r²SCAN predicts that a random alloy of Ta0.476Nb1.524C (P-3m1) has a formation energy from the elements of -0.61 eV per atom. r²SCAN predicts that HfNb2C2 (Immm) has a formation energy from the elements of -0.74 eV per atom. r²SCAN gives a random alloy of Gd1.5Dy0.5O3 (Ia-3) a formation energy from the elements of -3.77 eV per atom. r²SCAN gives a random alloy of CaRu0.75Rh0.25O3 (Pnma) a formation energy from the elements of -2.05 eV per atom. In experiments on P4O6 (P21/m), the formation enthalpy is -1640.1 kJ/mol, or -1.6998 eV/atom (298 K). r2SCAN+rVV10 predicts that diphosphorus trioxide (P2_1) has a formation energy from the elements of -1.65 eV per atom. r2SCAN+rVV10 gives CsHgSnS3 (C2/m) a formation energy from the elements of -0.68 eV per atom. r²SCAN gives Zr2V2C3 (C2/m) a formation energy from the elements of -0.81 eV per atom. r2SCAN+rVV10 gives HfTeS4 (C2/m) a formation energy from the elements of -0.86 eV per atom.